crystal & symmetry & case & method & remark & result \\
\hline
nickel monoaluminide & No. 221 & uniaxial tension along [111] superimposed on a constant hydrostatic pressure of 8 GPa, other stress components relaxed, stress and strain relative to the hydrostatic state & r²SCAN & past the first instability in r2SCAN & frequency of the softest non-translational phonon mode in a small supercell under 15% tensile strain (negative values denote imaginary modes) -0.66 THz; frequency of the softest non-translational phonon mode in a small supercell under 17.5% tensile strain (negative values denote imaginary modes) -1.52 THz; frequency of the softest non-translational phonon mode in a small supercell under 20% tensile strain (negative values denote imaginary modes) -1.78 THz \\
ruthenium aluminide & No. 221 & compressive loading in the [110] direction, uniaxial stress state & r²SCAN & run without spin, though a magnetic state lies lower at the highest stress & lowest phonon frequency at 8% compressive strain (small-supercell wavevectors, translational modes excluded, negative if imaginary) 2.10 THz; lowest phonon frequency at 10% compressive strain (small-supercell wavevectors, translational modes excluded, negative if imaginary) 0.58 THz \\
tungsten & No. 229 & [111] tensile deformation with full transverse and shear relaxation & r²SCAN & - & frequency of the softest non-translational phonon mode in a small supercell under 22.5% tensile strain (negative values denote imaginary modes) 2.25 THz \\
Mo & Im-3m & under a constant hydrostatic tension of 2 GPa, in tension along [111], other stresses relaxed, stress and strain counted from the hydrostatic state & r²SCAN & - & frequency of the softest non-translational phonon mode in a small supercell under 15% tensile strain (negative values denote imaginary modes) 2.05 THz; frequency of the softest non-translational phonon mode in a small supercell under 20% tensile strain (negative values denote imaginary modes) 1.47 THz \\
tungsten disilicide & No. 139 & C11b-type, uniaxial deformation normal to the (001) plane, zero transverse strain & r²SCAN & past the first instability in r2SCAN & frequency of the softest non-translational phonon mode in a small supercell under 12% tensile strain (negative values denote imaginary modes) -1.78 THz \\